DFT results

With GGA-PBE, we obtain for Sr₂MnSnO₆ (I4/m) (remark: doubtful) a hole mass (harmonic mean over directions) of 2.820 m_e.
With GGA-PBE, we obtain for CrTi₂N₃ (P3̄m1) a density of 5.633 g/cm³, a mean distance to the nearest neighbour of 2.097 Å, a lattice constant a of 2.999 Å, a lattice constant c of 7.181 Å and a mean distance from the Cr site to its 6 nearest neighbours of 2.074 Å.
With LDA, we obtain for InAlO3 (R32) (+1.5% uniaxial strain along [1-100]) a calculated band gap of 2.31 eV.
With GGA-PBEsol, we obtain for Ta2Nb2CN3 (I4/mmm) (+3% biaxial strain in the (001) plane) a density of states within about 0.2 eV of the Fermi level of 0.473 states/eV per atom, an energy relative to the unstrained cell of 43.94 meV/atom and a mean in-plane stress, positive in tension of 20.68 GPa.
With GGA-PBE, we obtain for MgSnN₂ (R3m) an elastic constant C44 of 44.85 GPa, a Poisson's ratio (Hill average) of 0.294, a longitudinal speed of sound in a polycrystal of 6.160 km/s, a transverse speed of sound in a polycrystal of 3.327 km/s and an elastic Debye temperature of 453.7 K.
With GGA-PBE, we obtain for Ge₂Sn (P3m1) ((0001) biaxial strain, ε = -1.5%) a density of states within about 0.4 eV of the Fermi level of 0.157 states/eV per atom and a mean in-plane stress, positive in tension of -1.663 GPa.
Calculations on In₃Ga₂AlN₆ (P3m1) with GFN1-xTB (tight binding) yield a lowest optical phonon at the zone centre (negative if imaginary) of 38.68 cm⁻¹.
Calculations on SbTe₄ (P4/mcc) ((001) biaxial strain, ε = -2.25%) with GGA-PBE (remark: doubtful) yield a density of states within about 0.2 eV of the Fermi level of 0.292 states/eV per atom and an energy relative to the unstrained cell of 9.209 meV/atom.
With GGA-PBEsol, we obtain for Si2C3 (Imma) (at 9 GPa) a lattice constant a of 2.549 Å, a lattice constant b of 2.881 Å, a lattice constant c of 24.27 Å, a density of 3.435 g/cm³, a mean distance to the nearest neighbour of 1.668 Å and a shortest distance from C to its first shell of neighbours of 1.511 Å.
Calculations on B2 VRu ((001) biaxial strain, ε = -1%) with LDA yield a density of states within about 0.2 eV of the Fermi level of 1.497 states/eV per atom, a mean Fermi velocity of 3.222 10⁵ m/s, an energy relative to the unstrained cell of 2.583 meV/atom and a mean in-plane stress, positive in tension of -3.002 GPa.
Calculations on Cu₂InAlTe₄ (I4̄) (+2.4% [110] uniaxial strain) with GGA-PBEsol yield a calculated band gap of 0.49 eV.
With PET-OMAD-S (machine-learned potential), we obtain for ordered Ta₀.₅Nb₀.₅Se₄ (P422) ((001) biaxial strain, ε = +2.4%) a volume of 22.9 Å³/atom.